DFT results

[DFT (r2SCAN)] NbSc on amorphous Al2O3 (remark: a learned potential made the glass): work function Φ of the detached electrode = 3.049 eV, work per unit area to separate the interface without relaxation = 3.936 J/m2